We ran optB88-vdW on Hf<sub>4</sub>TeSe<sub>3</sub> in #5 (remark: doubtful: it includes the strain energy of another functional's geometry) and found that its mixing energy relative to HfSe and HfTe in the I41md structure is 37.75 meV per atom.